[DD-PBE0 on HSE06 geometries] baddeleyite (zirconium oxide), Zr-site Fe, net charge -2, spin quantum number 2, approx. C1 local symmetry: sum of Fe atomic spin populations = 3.73 electrons, sum of O atomic spin populations = 0.25 electrons, sum of Zr atomic spin populations = 0.03 electrons
[PBEsol on HSE06 geometries] β-gallia, Ga-site Fe, charge -1, spin 2, on the Ga site with 6 O at a mean 2.00 Å, about Cs symmetry: sum of Fe atomic spin populations = 3.70 electrons, sum of Ga atomic spin populations = -0.05 electrons, sum of O atomic spin populations = 0.36 electrons